Computed values

* NaGaSi(001) surface [P4/nmm, tetragonal]: r²SCAN ΔE_ads of undissociated H2O at the r²SCAN level -0.54 eV
* Li2MnTiO4 [P4122]: r²SCAN+U formation energy per atom -2.61 eV/atom
* In4Ga2O9(100) surface [Cmcm, orthorhombic]: r²SCAN γ_surf 1.36 J m-2
* Ba2(SO4)2·H2O [P31]: HSE calculated band gap Eg 7.40 eV
* BiNb5O15 [P-1, triclinic]: r²SCAN shear modulus of elasticity 63 GPa, Young's modulus 159 GPa
* NaB3As [P-3m1]: r²SCAN+rVV10 atomic volume 13.8 A^3/atom
* RbLa4As2Te3 [P63/mmc, hexagonal]: r²SCAN specific surface energy of the easiest face in its most favourable termination 0.41 J m-2, work function Φ for the most stable facet and termination 0.76 eV
* Ni8Al7Sn2 [P-3m1, trigonal]: r²SCAN calculated band gap Eg 0.00 eV